When monoclinic Na3O4Rb2Tl (P21/m) is calculated with DFT (r2SCAN), the first-step weight loss due to O2 release is 2.4 %.
We ran DFT (r2SCAN) on Rb5TlO4 (P21212) and found that its first-step weight loss due to O2 release is 2.3 %.
When monoclinic BiLa2NaO6 (P21/c) is calculated with DFT (r2SCAN), the first-step weight loss due to O2 release is 1.3 %.
When trigonal dipotassium chromate (P-3m1) is calculated with DFT (r2SCAN), the first-step weight loss due to O2 release is 7.2 %.
We ran DFT (r2SCAN) on tetragonal CrGd2O6 (I-42m) and found that its first-step weight loss due to O2 release is 5.2 %.
We ran r2SCAN+U on tetragonal triiron tetraoxide (I41/amd) (species: O2, start: crystal) and found that its first-step weight loss due to O2 release is 27.6 %.
We ran DFT (r2SCAN) on orthorhombic plumbic oxide (Pnma) and found that its first-step weight loss due to O2 release is 4.5 %.
We ran DFT (r2SCAN) on tetragonal FeO5Ra3 (I4/mcm) and found that its first-step weight loss due to O2 release is 1.0 %.
When monoclinic AgLiO2 (C2/m) is calculated with DFT (r2SCAN), the first-step weight loss due to O2 release is 3.6 %.
We ran DFT (r2SCAN) on monoclinic lithium nickel dioxide (C2/m) and found that its first-step weight loss due to O2 release is 4.1 %.
We ran DFT (r2SCAN) on rhombohedral Ba2BiNbO6 (R-3) and found that its first-step weight loss due to O2 release is 1.2 %.
When monoclinic dirubidium chromate (C2/m) is calculated with DFT (r2SCAN), the first-step weight loss due to O2 release is 4.6 %.